F on O's site in amorphous In-Ga-Zn oxide (In:Ga:Zn = 2:1:3), at an O site originally bonded to Zn at 1.85 Å, Zn at 2.10 Å, In at 2.15 Å by HSE06 (relaxed in HSE06) (remark: a learned potential made the glass; not checked against measurements; one site in one model) → Fermi level, counted upwards from the conduction band minimum, at which the ion takes two electrons and parts into a neutral O vacancy and a distant ion (charge +1) 0.73 eV
fluorine substituting for oxygen in amorphous indium gallium zinc oxide (In:Ga:Zn = 1:3:2), at an O site originally bonded to Ga at 1.85 Å, Ga at 1.87 Å, Ga at 1.89 Å by HSE06 (remark: a learned potential made the glass; not checked against measurements; one site in one model) → Fermi level, counted upwards from the conduction band minimum, at which the ion takes two electrons and parts into a neutral O vacancy and a distant ion (charge +1) 0.14 eV
chlorine substituting for oxygen in amorphous indium gallium zinc oxide (In:Ga:Zn = 5:1:6), at an O site originally bonded to Zn at 1.94 Å, Zn at 1.97 Å, Zn at 2.03 Å, In at 2.10 Å by DD-PBE0 (remark: a learned potential made the glass; not checked against measurements; one site in one model; includes a lasting rearrangement of the glass) → Fermi level, counted upwards from the conduction band minimum, at which the ion takes two electrons and parts into a neutral O vacancy and a distant ion (charge +1) 0.75 eV
Cl on O's site in amorphous In-Ga-Zn oxide (In:Ga:Zn = 3:1:1), at an O site originally bonded to Zn at 2.07 Å, In at 2.12 Å, In at 2.16 Å, In at 2.22 Å by HISS (remark: a learned potential made the glass; not checked against measurements; one site in one model) → Fermi level, counted upwards from the conduction band minimum, at which the ion takes two electrons and parts into a neutral O vacancy and a distant ion (charge +1) 0.22 eV
F on O's site in amorphous Ga-Zn oxide (Ga:Zn = 2:1), at an O site originally bonded to Ga at 1.82 Å, Ga at 1.95 Å, Zn at 1.98 Å by HSE06 (relaxed in HSE06) (remark: a learned potential made the glass; not checked against measurements; one site in one model) → Fermi level, counted upwards from the conduction band minimum, at which the ion takes two electrons and parts into a neutral O vacancy and a distant ion (charge +1) 0.15 eV
fluorine substituting for oxygen in amorphous indium gallium zinc oxide (In:Ga:Zn = 1:4:1), at an O site originally bonded to Ga at 1.83 Å, Ga at 1.92 Å, Ga at 2.15 Å by HSE06 (relaxed in HSE06) (remark: a learned potential made the glass; not checked against measurements; one site in one model) → Fermi level, counted upwards from the conduction band minimum, at which the ion takes two electrons and parts into a neutral O vacancy and a distant ion (charge +1) 0.24 eV
fluorine substituting for oxygen in amorphous indium gallium zinc oxide (In:Ga:Zn = 1:1:2), mean over sites by r2SCAN (remark: a learned potential made the glass; not checked against measurements) → Fermi level, counted upwards from the conduction band minimum, at which the ion takes two electrons and parts into a neutral O vacancy and a distant ion (charge +1) 0.49 eV
F on O's site in amorphous InGaZnO4 of low density (5.24 g/cm³), at an O site originally bonded to Zn at 1.86 Å, Zn at 1.89 Å, In at 2.05 Å by DD-PBE0 (remark: a learned potential made the glass; not checked against measurements; one site in one model) → Fermi level, counted upwards from the conduction band minimum, at which the ion takes two electrons and parts into a neutral O vacancy and a distant ion (charge +1) -0.20 eV